Computed values

A Ba dopant on a Hf site adjacent to a Sn dopant on a Hf site in monoclinic HfO$_2$ (P2$_1$/c) (in its lowest form at each charge) was studied in DD-r²SCAN (remark: not checked against measurements), where its relaxation volume (charge -2, Fermi level at the valence band top) equals 22.4 Å³, its relaxation volume (charge -2, Fermi level at the conduction band bottom) equals 19.9 Å³, its slope of the formation energy with tensile biaxial strain in the (001) plane (charge -2, Fermi level at the valence band top) equals -395 meV/% and its slope of the formation energy with tensile strain under uniaxial stress along [100] (charge -2, Fermi level at the valence band top) equals -218 meV/%.

A Zr dopant on a Si site adjacent to the F interstitial in low quartz (SiO$_2$) (in its lowest form at each charge) was studied in HSE06 (remark: not checked against measurements), where its relaxation volume (charge 0) equals 27.7 Å³.

A Cl dopant on an O site adjacent to a Zr dopant on an Al site in alpha-Al$_2$O$_3$ (R-3c) (in its lowest form at each charge) was studied in DD-r²SCAN (remark: not checked against measurements), where its relaxation volume (charge +1, Fermi level at the valence band top) equals 22.2 Å³ and its relaxation volume (charge +1, Fermi level at the conduction band bottom) equals 30.3 Å³.

A Ga dopant on an Al site adjacent to a Hf dopant on an Al site in AlN (in its lowest form at each charge) was studied in r2SCAN (remark: not checked against measurements), where its relaxation volume (charge 0) equals 11.5 Å³, its slope of the formation energy with tensile biaxial strain in the (001) plane (charge 0) equals -232 meV/%, its slope of the formation energy with tensile strain under uniaxial stress along [100] (charge 0, minimum over orientations) equals -87 meV/% and its slope of the formation energy with tensile strain under uniaxial stress along [100] (charge 0, maximum over orientations) equals -73 meV/%.

Within DD-r²SCAN, Mg on Si's site next to interstitial C in 4H-SiC (P63mc) (in its lowest form at each charge) (remark: not checked against measurements) is found to have a relaxation volume (charge -2, Fermi level at the valence band top) of 18.4 Å³, a relaxation volume (charge -2, Fermi level at the conduction band bottom) of 17.4 Å³, a slope of the formation energy with tensile biaxial strain in the (001) plane (charge -2, Fermi level at the valence band top) of -455 meV/%, a slope of the formation energy with tensile strain under uniaxial stress along [100] (charge -2, Fermi level at the valence band top, minimum over orientations) of -301 meV/% and a slope of the formation energy with tensile strain under uniaxial stress along [100] (charge -2, Fermi level at the valence band top, maximum over orientations) of -122 meV/%.